With r²SCAN+rVV10 with HSE06 band edges, we obtain for Pmc21 ScAlN2(010) [wurtzite (10-10)] on Ia-3 In2O3(100) a valence-band edge of the film above that of the substrate of 1.17 eV and a conduction-band edge of the film above that of the substrate of 2.78 eV. With r²SCAN with HSE06 band edges, we obtain for a Sc3Si5 contact on InAs(001) (remark: this method failed a lab check: a barrier's change between two contacts on one III–V crystal; this method failed a lab check: a barrier's change between two nitrides or other such compounds on Si or Ge) an n-type Schottky barrier of -0.65 eV and a p-type Schottky barrier of 0.90 eV. Calculations on I4/mcm CuAl2(101) on Pnma SrTa2O6(101) with r²SCAN+rVV10 with HSE06 band edges (remark: this method failed a lab check: a barrier's change between two metals on one substrate) yield an n-type Schottky barrier of 0.62 eV and a p-type Schottky barrier of 4.18 eV. With r²SCAN+rVV10, we obtain for 1L-SnO contacted by TiS2 an unrelaxed separation energy per unit area of 0.247 J m⁻², an interlayer distance of 3.405 Å, a work function Φ of the contact of 5.972 eV and a vacuum-level shift ΔE_vac upon sheet adsorption of -0.572 eV. Calculations on wurtz-stannite Cu2ZnSiS4(010) covered by rhombohedral Sr2NBr(10-14) with r²SCAN+rVV10 yield a separation work of 0.72 J m⁻², a minimum distance across the interface d_min of 1.81 Å and an interface dipole Δ of -1.36 eV. Calculations on cubic Rb2Se(111) covered by hexagonal perovskite Ba5Ta4O15(0001) with r²SCAN+rVV10 yield a separation work of 0.95 J m⁻², a minimum distance across the interface d_min of 2.84 Å and an interface dipole Δ of -0.03 eV. With r²SCAN+rVV10, we obtain for the Al(111)/Hf-terminated HfB2(0001) interface an ideal work of separation (W_sep) of 3.73 J m⁻², a W_adh (upper limit 2 × metal surface energy) of 2.06 J m⁻², a contact angle θ of 0 ° and an interfacial distance of 2.37 Å. Calculations on pyrite-type RuSe2(100) covered by cubic CoSi(100) with r²SCAN+rVV10 (remark: this method failed a lab check: work of separation) yield a separation work of 2.39 J m⁻².